DFT results

According to r²SCAN, Cu8AlSi2 in Immm has a calculated band-gap energy of 0.00 eV. At the r²SCAN level, Zr4TiSiSb2 in I4/mcm shows a calculated band-gap energy of 0.00 eV. According to r²SCAN, Sc6InS4 in Cmcm has a calculated band-gap energy of 0.00 eV. At the HSE06 level, Ba2SrWO6 in I4/m shows a calculated band-gap energy of 4.40 eV. At the HSE06 level, CsGa3 in I-4m2 shows a calculated band-gap energy of 0.47 eV. According to HSE06, Li2PaTi2S6 in C2/m has a calculated band-gap energy of 0.42 eV. According to HSE06, Rb3NpSb3Se8 in R-3m has a calculated band-gap energy of 1.44 eV. At the HSE06 level, CoNb3Te8 in P-6m2 shows a calculated band-gap energy of 0.00 eV.